Calculated properties

- tetragonal Cu-Au-Bi compound CuAu5Bi in P4/mmm: DFT-r2SCAN interband ε2 (3 eV) 8.3, interband ε2 (5 eV) 4.7
- trigonal Mg-Hf-Pd compound MgHf2Pd3 in P-3m1: DFT-r2SCAN interband ε2 (3 eV) 7.5, interband ε2 (5 eV) 10
- orthorhombic strontium silver germanide Sr2AgGe3 in Fmmm: DFT-r2SCAN interband ε2 (0.5 eV) 12, interband ε2 (0.75 eV) 16, interband ε2 (1 eV) 17, interband ε2 (1.25 eV) 16, interband ε2 (1.5 eV) 11, interband ε2 (2 eV) 16
- tetragonal Co-Ni compound CoNi in P4/nmm: DFT-r2SCAN interband ε2 (0.5 eV) 69, interband ε2 (0.75 eV) 52, interband ε2 (1 eV) 40, interband ε2 (1.25 eV) 29, interband ε2 (1.5 eV) 25, interband ε2 (2 eV) 20
- tetragonal Pd7SnP2Te2 in I4/mmm: DFT-r2SCAN interband ε2 (3 eV) 8.4, interband ε2 (5 eV) 5.0
- trigonal Sr-La-Ru compound SrLa2Ru in P-3m1: DFT-r2SCAN interband ε2 (3 eV) 13, interband ε2 (5 eV) 4.1
- orthorhombic Sr-Mg-In compound Sr2Mg2In3 in Cmcm: DFT-r2SCAN interband ε2 (0.5 eV) 59, interband ε2 (0.75 eV) 27, interband ε2 (1 eV) 14, interband ε2 (1.25 eV) 9.8, interband ε2 (1.5 eV) 18, interband ε2 (2 eV) 29
- tetragonal Hf-Ta-Ir compound Hf2TaIr in P4/mmm: DFT-r2SCAN interband ε2 (3 eV) 13, interband ε2 (5 eV) 13
- monoclinic Sr-Mg-Cu compound SrMg9Cu3 in C2/m: DFT-r2SCAN interband ε2 (0.5 eV) 136, interband ε2 (0.75 eV) 74, interband ε2 (1 eV) 44, interband ε2 (1.25 eV) 27, interband ε2 (1.5 eV) 21, interband ε2 (2 eV) 13
- rhombohedral Ti-Pd-Cu compound Ti2Pd3Cu3 in R32: DFT-r2SCAN interband ε2 (0.5 eV) 18, interband ε2 (0.75 eV) 2.2, interband ε2 (1 eV) 9.8, interband ε2 (1.25 eV) 23, interband ε2 (1.5 eV) 32, interband ε2 (2 eV) 24
- tetragonal magnesium palladium platinum arsenide MgPd4PtAs in P4/mmm: DFT-r2SCAN interband ε2 (0.5 eV) 23, interband ε2 (0.75 eV) 48, interband ε2 (1 eV) 33, interband ε2 (1.25 eV) 42, interband ε2 (1.5 eV) 36, interband ε2 (2 eV) 23
- tetragonal Y-Pd-Ag compound YPdAg in I4mm: DFT-r2SCAN interband ε2 (0.5 eV) 13, interband ε2 (0.75 eV) 23, interband ε2 (1 eV) 34, interband ε2 (1.25 eV) 38, interband ε2 (1.5 eV) 16, interband ε2 (2 eV) 5.7
- tetragonal lanthanum rhodium palladium antimonide La2RhPd3Sb4 in P-4m2: DFT-r2SCAN interband ε2 (0.5 eV) 58, interband ε2 (0.75 eV) 45, interband ε2 (1 eV) 26, interband ε2 (1.25 eV) 18, interband ε2 (1.5 eV) 15, interband ε2 (2 eV) 16
- BaCuIn2Sn in I4mm: DFT-r2SCAN interband ε2 (0.5 eV) 31, interband ε2 (0.75 eV) 19, interband ε2 (1 eV) 13, interband ε2 (1.25 eV) 20, interband ε2 (1.5 eV) 23, interband ε2 (2 eV) 26
- rhombohedral Sc8CO3N4 in R-3m: DFT-r2SCAN interband ε2 (0.5 eV) 11, interband ε2 (0.75 eV) 2.8, interband ε2 (1 eV) 1.0, interband ε2 (1.25 eV) 0.68, interband ε2 (1.5 eV) 0.63, interband ε2 (2 eV) 1.6
- tetragonal Ni-Cu-Ga compound Ni9Cu2Ga in P4/mmm: DFT-r2SCAN interband ε2 (3 eV) 9.7, interband ε2 (5 eV) 7.0